GFN1-xTB (tight binding) predicts that α-Ti (P63/mmc) (+1.5% biaxial strain in the (0001) plane) has an energy relative to the unstrained cell of 7.806 meV/atom and a mean in-plane stress, positive in tension of 3.667 GPa.
optB88-vdW predicts that half-Heusler YPtBi has a volume of 25.7 Å³/atom.
PBE+D3(BJ) gives B3 Ga1 N3 P1 (#25) a formation energy of -0.35 eV/atom.
DFT-PBE gives Ge1 Se2 Sn1 (#26) ((001) biaxial strain, ε = +1%) a calculated band gap of 0.69 eV.
DFT-r2SCAN predicts that Re1 Si1 Ta1 (#46) ((100) biaxial strain, ε = +1.5%) has a volume of 15.1 Å³/atom.
DFT (LDA) predicts that GaAs (P63/mmc) has a bulk modulus of 84 GPa. Experimentally, GaAs (cubic, F-43m) has a bulk modulus of 75 GPa.
MACE-MPA-0 (machine-learned potential) predicts that Al1 As3 Ga1 In1 (#156) has a volume of 25.4 Å³/atom.
DFT-PBEsol predicts that Cu2 Hg1 S4 Sn1 (#121) has a volume of 20.9 Å³/atom.
DFT-PBEsol predicts that La2FeAlO6 (Fm-3m) (at 7.5 GPa) has a net magnetic moment of 0.10 μB/atom.
DFT-r2SCAN predicts that Ca7 Mn1 O12 Pt2 (#155) has a largest spin moment on one atom of 4.490 μB.
optB88-vdW predicts that Ge3 N8 Sn3 (#6) has a volume of 14.7 Å³/atom.
B3LYP gives wurtzite AlN a calculated smallest direct gap of 6.164 eV. In the lab, AlN (P63mc) shows a band gap of 6.2 eV (2H, direct).
SCAN gives Al1 Co1 Cu1 (#216) a net magnetic moment of 0.53 μB/atom.
DFT-PBE gives L10-ordered FePt ((001) biaxial strain, ε = -0.5%) a lowest optical phonon at the zone centre (negative if imaginary) of 154.0 cm⁻¹.
DFT-PBE predicts that Ge1 La1 Li1 P2 (#47) has a volume of 20.0 Å³/atom.
LAK predicts that double perovskite Sr2AlSbO6 has a mean electron effective mass of 0.33 m_e.
PBE0@PBE predicts that Ca4 Hf1 N4 (#2) ((100) biaxial strain, ε = +2%) has a calculated smallest direct gap of 2.995 eV.
DFT-PBE gives Rb4 S4 Se1 (#215) a bulk modulus of 13 GPa.
DFT-PBE gives H2 Rb1 Tl1 (#123) an elastic constant C13 of 0.25 GPa, an elastic constant C33 of 58.43 GPa, an elastic constant C44 of 1.02 GPa, a Poisson's ratio (Hill average) of 0.333, a longitudinal speed of sound in a polycrystal of 2.214 km/s and a transverse speed of sound in a polycrystal of 1.107 km/s.
DFT-PBE predicts that Ge1 O4 Si1 (#14) ((010) biaxial strain, ε = +1.2%) has a volume of 9.0 Å³/atom.
DFT-PBE predicts that Mg3ZnO4 (Pm-3m) has a volume of 9.8 Å³/atom.
DFT-PBEsol gives Co6 Ga2 Mn3 Sn1 (#164) (-2.4% uniaxial deformation along [0001]) (remark: doubtful: the average over energy may be far from the value at the Fermi level itself, and can even change the other way) a spin polarisation near the Fermi level of 57.81 %.
GFN1-xTB (tight binding) predicts that AgCu2I3 (I-4m2) has a mean electron effective mass of 0.22 m_e.
DFT-PBEsol predicts that Ge2 Hf1 Si2 Zr1 (#5) (-1.5% uniaxial deformation along [001]) has a longest distance from Si to its first shell of neighbours of 3.431 Å and a mean transverse strain of 0.318 %.